When trigonal ordered In0.5Ga0.5N [P3m1] is calculated with r2SCAN (remark: without LO-TO splitting), the highest optical phonon frequency at Γ is 661 cm-1.
We ran GFN1-xTB (tight binding) on hcp Cu [P63/mmc] (+3% biaxial strain in the (11-20) plane) and found that its minimum optical phonon frequency ω_min at the Γ point (imaginary modes negative) is 51.05 cm-1.
When tetragonal Bi1 Br1 Cu1 Mg1 [P4/mmm] is calculated with PBE, the ΔEf is -0.1 eV/atom.
When monoclinic C2 N4 Ti3 V3 [C2/m] is calculated with PET-OMat-S (machine-learned potential), the volume is 9 Å3/atom.
When NbMo2ReS8 [P3m1] (+3% biaxial strain in the (0001) plane) is calculated with rev-vdW-DF2, the total magnetic moment per atom is 0.0 μ_B/atom.
We ran PBEsol on Ti4CN3 [R-3m] (-1.5% biaxial strain in the (0001) plane) and found that its N(E) within ~0.2 eV of EF is 0.340 states/eV per atom, its strain energy is 8.234 meV/atom and its avg. in-plane stress (+ = tension) is -9.538 GPa.
When tetragonal ordered CdZr0.5Ti0.5O2S [I4mm] is calculated with MACE-MPA-0 (machine-learned potential) (remark: without LO-TO splitting), the highest optical phonon frequency at Γ is 745 cm-1.
We ran HSE06@PBE on monoclinic ordered Sn0.25Si0.75O2 [C2/m] (constrained to the GeSi3O8 lattice) and found that its calculated Eg^dir is 6.484 eV.
When orthorhombic Cd5 Pt5 Sr2 [Amm2] is calculated with PBE (remark: doubtful: it includes the strain energy of another functional's geometry), the ΔEf is -0.4 eV/atom.
When hexagonal C2 Si1 Ta1 [P6_3mc] ((0001) plane strained biaxially by +2.25%, remaining dimensions unchanged) is calculated with PBEsol, the N(E) within ~0.2 eV of EF is 0.350 states/eV per atom, the strain energy is 16.89 meV/atom and the avg. in-plane stress (+ = tension) is 10.22 GPa.
When Sr2ZrSnO6 [I4/m] is calculated with HSE06@PBE, the calculated energy band gap is 6.0 eV.
When SbNiO3 [R-3c] is calculated with PBE, the N(E) within ~0.2 eV of EF is 0.447 states/eV per atom.